| Compound | Symmetry | System | Method | Remark | Result |
|---|---|---|---|---|---|
| ErZn2 | Imma | - | PBEsol | - | density of states within about 0.2 eV of the Fermi level 2.823 states/eV per atom; spin polarisation near the Fermi level -76.52 %; largest spin moment on one atom 2.472 μB |
| ScRu2Ga2 (100) | P4/mbm | film thickness 10.6 Å | r²SCAN | - | density of states within about 0.2 eV of the Fermi level 0.483 states/eV per atom |
| Y3PdAg2 | P-3m1 | - | r2SCAN+SOC | - | density of states within about 0.2 eV of the Fermi level 0.619 states/eV per atom |
| Ba2IrO6 | Fm-3m | - | mBEEF | - | density of states within about 0.2 eV of the Fermi level 0.669 states/eV per atom |
| YbZnPb | P63mc | - | PBEsol | doubtful | density of states within about 0.2 eV of the Fermi level 1.421 states/eV per atom |
| In4GaAsSb4 | R3m | - | HSE06 | - | density of states within about 0.2 eV of the Fermi level 0.023 states/eV per atom |
| TiNbSi4 | F222 | - | PBEsol | - | density of states within about 0.2 eV of the Fermi level 0.259 states/eV per atom |
| Nb2CrMn (110) | Fm-3m | film thickness 8.6 Å | MGGAC | - | density of states within about 0.2 eV of the Fermi level 0.719 states/eV per atom; spin polarisation near the Fermi level -34.12 %; largest spin moment on one atom 3.294 μB |
| orthorhombic SrNbO3 (100) | - | film thickness 8.5 Å | PBEsol | - | density of states within about 0.2 eV of the Fermi level 0.401 states/eV per atom |
| VCr (010) | Cmmm | film thickness 8.3 Å | r2SCAN+rVV10 | - | density of states within about 0.2 eV of the Fermi level 0.899 states/eV per atom |
| CaCoMnGe2 | I-4m2 | - | WC | - | density of states within about 0.2 eV of the Fermi level 0.472 states/eV per atom; spin polarisation near the Fermi level -13.48 %; largest spin moment on one atom 2.620 μB |
| MgCu2In (110) | Fm-3m | film thickness 8.9 Å | LDA | doubtful | density of states within about 0.2 eV of the Fermi level 0.299 states/eV per atom |
| Hf2Ta2CN3 | P-3m1 | - | HISS | - | density of states within about 0.2 eV of the Fermi level 0.243 states/eV per atom |
| LaIrAl3 (100) | I4mm | film thickness 4.3 Å | PBEsol | - | density of states within about 0.2 eV of the Fermi level 0.749 states/eV per atom |
| Ag3Cu (11-20) | R-3m | film thickness 4.2 Å | r²SCAN | - | density of states within about 0.2 eV of the Fermi level 0.283 states/eV per atom |
| dimolybdenum carbide (10-10) | P-31m | film thickness 18.0 Å | PBEsol | - | density of states within about 0.2 eV of the Fermi level 0.745 states/eV per atom |
| Co2Te2ClBr | Pmm2 | nanosheet, layer count 2 | r²SCAN | - | density of states within about 0.2 eV of the Fermi level 0.315 states/eV per atom; largest spin moment on one atom 0.362 μB |
| BaAg2GaGe | - | (100) film, about 9 Å thick (on the ordered crystal's own axes), with Zn for the outermost Ag | AM05 | doubtful | density of states within about 0.2 eV of the Fermi level 0.540 states/eV per atom |
| CmPd3 | Pm-3m | (111) surface, 4.7 Å film | LDA | not the ground state | density of states within about 0.2 eV of the Fermi level 0.527 states/eV per atom; spin polarisation near the Fermi level 7.93 %; largest spin moment on one atom 6.605 μB |
| Nb4Ru5Ir | P-1 | (100) surface, 8.9 Å film | r2SCAN-L | - | density of states within about 0.2 eV of the Fermi level 0.727 states/eV per atom |
| ZrNbRuC (11-20) | P-6m2 | film thickness 6.2 Å | EV93 | - | density of states within about 0.2 eV of the Fermi level 0.599 states/eV per atom |
| ScTiCo2 | Fm-3m | - | r²SCAN | - | density of states within about 0.2 eV of the Fermi level 0.374 states/eV per atom; mean Fermi velocity 5.219 10⁵ m/s; spin polarisation near the Fermi level 65.24 %; largest spin moment on one atom 1.161 μB |
| Y5SiSe4 | I4/m | - | r²SCAN | - | density of states within about 0.2 eV of the Fermi level 0.403 states/eV per atom |
| Nb3W4Mo (110) | P4mm | film thickness 6.7 Å | HSEsol | - | density of states within about 0.2 eV of the Fermi level 0.797 states/eV per atom |
| Cr | Im-3m | (311) surface, 3.8 Å film | r²SCAN | doubtful | density of states within about 0.2 eV of the Fermi level 0.688 states/eV per atom; spin polarisation near the Fermi level -9.05 %; largest spin moment on one atom 3.626 μB |
| SrCa2Mg2Ga2 (11-20) | R-3m | film thickness 12.1 Å | r2SCAN+SOC | - | density of states within about 0.2 eV of the Fermi level 0.566 states/eV per atom |
| AgCu5 (010) | Amm2 | film thickness 6.6 Å | PBEsol | - | density of states within about 0.2 eV of the Fermi level 0.275 states/eV per atom |
| Ag3CuIn (100) | Pnma | film thickness 13.9 Å | HSE12 | doubtful | density of states within about 0.2 eV of the Fermi level 0.269 states/eV per atom |
| CaZn2GaAl (100) | Imm2 | film thickness 10.2 Å | r²SCAN | doubtful | density of states within about 0.2 eV of the Fermi level 0.366 states/eV per atom |
| Ti2MoGe2 (100) | P4/mbm | film thickness 13.2 Å | r2SCAN+SOC | - | density of states within about 0.2 eV of the Fermi level 0.677 states/eV per atom |
| Au2Cu2Sn3Bi | P3m1 | (11-20) surface, 10.7 Å film | r2SCAN+SOC | - | density of states within about 0.2 eV of the Fermi level 0.427 states/eV per atom |
| HfAg3 (100) | P4/nmm | film thickness 6.4 Å | SG4 | - | density of states within about 0.2 eV of the Fermi level 0.617 states/eV per atom |